## monoclinic AsNbP in #12, (100) slab, 12.1 Å thick
PBEsol results
remark: doubtful: it includes the strain energy of another functional's geometry
surface formation energy: 1.67 J/m^2

## WMoN2 in P-3m1, (10-10) surface, 4.9 Å film
PBE results
remark: doubtful: it includes the strain energy of another functional's geometry
surface formation energy: 1.75 J/m^2

## monoclinic AsB2GaN2 in #8, (010) slab, 9.1 Å thick
PET-MAD-S 1.6+D3(BJ) (machine-learned potential) results
remark: doubtful: the cells may differ in a second way, such as a distortion that only some of them made, so their differences needn't come from the stated change
surface formation energy: -0.57 J/m^2

## trigonal AuNiSn2 in #164, (10-10) slab, 10.8 Å thick
PBE results
surface formation energy: 0.76 J/m^2